Simulation summary

[DFT-r2SCAN] a-InGaZnO4 at a low density of 5.24 g/cm³, O atom (bonded to 2 In and 1 Ga; 2.86 Å from the defect) at an O vacancy with one H 2.8 Å away (charge -1; as H on metal; the missing O was bonded to 2 Ga and 2 Zn; the metals nearest to the vacant site are Ga at 1.5 Å, Ga at 1.6 Å, Zn at 2.5 Å, Zn at 2.8 Å and Ga at 3.6 Å) (remark: not checked against measurements; a learned potential made the glass; metals trap two of the electrons, and in HSE06 such forms are almost never as stable as charge +1; without the cell's charged background, about 0.2 eV higher per unit of positive charge; with the core hole its sign may differ): O 1s binding energy shift in the initial-state approximation, relative to the O mean in the pristine film = -0.28 eV, O 1s BE shift (initial state only, same atom, defective minus pristine) = -0.24 eV
[DFT-r2SCAN] amorphous 1:1:2 indium-gallium-zinc oxide, O atom (bonded to 2 In, 1 Ga and 1 Zn; 3.57 Å from the defect) at interstitial H (charge -1; as H on metal; nearest metals Ga at 1.7 Å, Zn at 2.2 Å, In at 2.2 Å, Zn at 2.8 Å and In at 3.1 Å) (remark: not checked against measurements; a learned potential made the glass; usually not the lowest form at this charge; without the cell's charged background, about 0.2 eV higher per unit of positive charge; with the core hole its sign may differ): O 1s binding energy shift in the initial-state approximation, relative to the O mean in the pristine film = -0.33 eV, O 1s BE shift (initial state only, same atom, defective minus pristine) = -0.17 eV
[DFT-r2SCAN] non-crystalline In-Ga oxide of metal composition In:Ga = 1:5, O atom (bonded to 3 Ga; 3.26 Å from the defect) at an O vacancy (charge +2; the missing O was bonded to 3 Ga; nearest metals Ga at 1.8 Å, Ga at 2.3 Å, Ga at 2.4 Å, Ga at 2.5 Å and In at 3.5 Å) (remark: not checked against measurements; a learned potential made the glass; without the cell's charged background, about 0.2 eV higher per unit of positive charge; with the core hole its sign may differ): O 1s binding energy shift in the initial-state approximation, relative to the O mean in the pristine film = -0.25 eV, O 1s BE shift (initial state only, same atom, defective minus pristine) = 0.26 eV
[DFT-r2SCAN] amorphous 1:3:2 indium-gallium-zinc oxide, O atom (bonded to 2 Ga and 1 Zn; 3.79 Å from the defect) at an O vacancy (charge +2; the missing O was bonded to 2 Ga and 1 Zn; nearest metals Ga at 1.9 Å, Zn at 2.6 Å, Ga at 2.6 Å, Ga at 3.3 Å and Zn at 3.4 Å) (remark: not checked against measurements; a learned potential made the glass; without the cell's charged background, about 0.2 eV higher per unit of positive charge; with the core hole its sign may differ): O 1s binding energy shift in the initial-state approximation, relative to the O mean in the pristine film = 0.06 eV, O 1s BE shift (initial state only, same atom, defective minus pristine) = 0.11 eV
[DFT-r2SCAN] amorphous In-Ga-Zn oxide (In:Ga:Zn = 1:4:1), O atom (bonded to 3 Ga; 3.72 Å from the defect) at interstitial H (charge +1; as a hydroxyl; nearest metals Zn at 2.5 Å, Ga at 2.5 Å, Ga at 2.6 Å, Zn at 2.6 Å and Ga at 2.7 Å) (remark: not checked against measurements; a learned potential made the glass; without the cell's charged background, about 0.2 eV higher per unit of positive charge; with the core hole its sign may differ): O 1s binding energy shift in the initial-state approximation, relative to the O mean in the pristine film = -0.20 eV, O 1s BE shift (initial state only, same atom, defective minus pristine) = 0.10 eV
[DFT-r2SCAN] non-crystalline In-Ga oxide of metal composition In:Ga = 3:1, O atom (bonded to 3 In; 2.56 Å from the defect) at interstitial H (charge -1; as H on metal; nearest metals In at 1.8 Å, In at 1.9 Å, In at 3.0 Å, In at 3.1 Å and In at 3.1 Å) (remark: not checked against measurements; a learned potential made the glass; usually not the lowest form at this charge; without the cell's charged background, about 0.2 eV higher per unit of positive charge; with the core hole its sign may differ): O 1s binding energy shift in the initial-state approximation, relative to the O mean in the pristine film = -0.81 eV, O 1s BE shift (initial state only, same atom, defective minus pristine) = -0.05 eV
[DFT-r2SCAN] amorphous 3:2:1 indium-gallium-zinc oxide, O atom (neighbours In at 2.13 Å (which has 5 O), In at 2.29 Å (5 O), In at 2.32 Å (6 O), In at 2.33 Å (5 O); 2.4 Å from the defect) at an O vacancy (charge 0; the missing O was bonded to 3 In; nearest metals In at 1.9 Å, In at 1.9 Å, In at 2.5 Å, In at 3.0 Å and Ga at 3.4 Å) (remark: not checked against measurements; a learned potential made the glass; with the core hole its sign may differ): O 1s binding energy shift in the initial-state approximation, relative to the O mean in the pristine film = 0.40 eV, O 1s BE shift (initial state only, same atom, defective minus pristine) = 0.62 eV
[DFT-r2SCAN] non-crystalline Ga-Zn oxide of metal composition Ga:Zn = 5:1, O atom (bonded to 3 Ga; 2.85 Å from the defect) at an O vacancy (charge 0; the missing O was bonded to 3 Ga; nearest metals Ga at 1.5 Å, Ga at 1.5 Å, Ga at 2.0 Å, Ga at 3.2 Å and Zn at 3.3 Å) (remark: not checked against measurements; a learned potential made the glass; with the core hole its sign may differ): O 1s binding energy shift in the initial-state approximation, relative to the O mean in the pristine film = -0.15 eV, O 1s BE shift (initial state only, same atom, defective minus pristine) = -0.49 eV